Calculated properties

A Ga atom (bonded to 5 O; to 4 O without the defect; 2.39 Å from the defect) at interstitial H (charge +1; as a hydroxyl; nearest metals Ga at 2.4 Å, Ga at 2.4 Å, Ga at 2.8 Å, Zn at 2.9 Å and Ga at 3.0 Å) in amorphous Ga-Zn oxide (Ga:Zn = 5:1) was studied in HSE06 on r2SCAN geometries (remark: such values missed their lab check; a learned potential made the glass; the sign means little, as η is near 1), where its ⁷¹Ga quadrupole coupling constant (C_Q) equals -11.3 MHz.

A Ga atom (bonded to 5 O; to 4 O without the defect; 3.23 Å from the defect) at an O vacancy (charge +2; the missing O was bonded to 2 In and 2 Ga; nearest metals Ga at 1.7 Å, Ga at 2.2 Å, In at 2.5 Å, In at 2.9 Å and Ga at 3.1 Å) in amorphous In-Ga-O with In:Ga = 1:5 was studied in LAK on r2SCAN geometries (remark: such values missed their lab check; a learned potential made the glass; includes a lasting rearrangement of the glass; the sign means little, as η is near 1), where its ⁷¹Ga quadrupole coupling constant (C_Q) equals 10.4 MHz.